First-principles data

According to HSE06+D3, CAuClSe in #63 (-0.5% (010) biaxial strain) has a volume of 29.3 Å³/atom.
At the EAM (force field) level, Co8NiAg in #156 (+1% (11-20) biaxial strain) shows an energy relative to the unstrained cell of 1.811 meV/atom and a mean in-plane stress, positive in tension of 2.488 GPa.
According to r2SCAN, Ba2HgAs2 in #36 has a calculated smallest direct gap of 0.351 eV.
According to r2SCAN, Ni3AuIn2 in #191 (-1.6% (0001) biaxial strain) has a strain normal to the (0001) plane of 1.103 %.